Computed values

Zr2SeS (Imma) / LDA (remark: doubtful: it includes the strain energy of another functional's geometry) / energy of mixing from ZrS and ZrSe in the P4/nmm structure 27.36 meV/atom
Zr4Se3S (I4mm) / PBEsol (remark: doubtful) / energy of mixing from ZrS and ZrSe in the P4/nmm structure 16.03 meV/atom